Calculated properties

Pt2B [Pnnm] / r2SCAN meta-GGA / interband ε2 (3 eV) 14 / interband ε2 (5 eV) 14
TaZr2C3 [I4/mmm] / r2SCAN meta-GGA / interband ε2 (3 eV) 12 / interband ε2 (5 eV) 11
Zn9Pd2Zr3 [Immm] / r2SCAN meta-GGA / interband ε2 (0.5 eV) 82 / interband ε2 (0.75 eV) 62 / interband ε2 (1 eV) 51 / interband ε2 (1.25 eV) 39 / interband ε2 (1.5 eV) 26 / interband ε2 (2 eV) 17
Al9Ag4Sc11 [Cmmm] / r2SCAN meta-GGA / interband ε2 (3 eV) 11 / interband ε2 (5 eV) 7.7
Mn3V3Si2 [R32] / r2SCAN meta-GGA / interband ε2 (0.5 eV) 54 / interband ε2 (0.75 eV) 42 / interband ε2 (1 eV) 35 / interband ε2 (1.25 eV) 35 / interband ε2 (1.5 eV) 35 / interband ε2 (2 eV) 31
ZrYAs2 [R-3m] / r2SCAN meta-GGA / interband ε2 (3 eV) 10 / interband ε2 (5 eV) 11
Bi3Ba [C2/m] / r2SCAN+rVV10 / interband ε2 (0.5 eV) 15 / interband ε2 (0.75 eV) 12 / interband ε2 (1 eV) 13 / interband ε2 (1.25 eV) 15 / interband ε2 (1.5 eV) 21 / interband ε2 (2 eV) 27
Y8AsP3Te3 [R-3m] / r2SCAN+rVV10 / interband ε2 (3 eV) 7.2 / interband ε2 (5 eV) 9.0
TiWC2 [R-3m] / r2SCAN meta-GGA / interband ε2 (0.5 eV) 73 / interband ε2 (0.75 eV) 71 / interband ε2 (1 eV) 45 / interband ε2 (1.25 eV) 21 / interband ε2 (1.5 eV) 16 / interband ε2 (2 eV) 11
Ga2PtY5 [Pbam] / r2SCAN meta-GGA / interband ε2 (3 eV) 8.6 / interband ε2 (5 eV) 7.4
Cu6PtRh [P4/mmm] / r2SCAN meta-GGA / interband ε2 (3 eV) 12 / interband ε2 (5 eV) 4.9
SrTe3 [P4/mmm] / r2SCAN+rVV10 / interband ε2 (3 eV) 1.2 / interband ε2 (5 eV) 3.9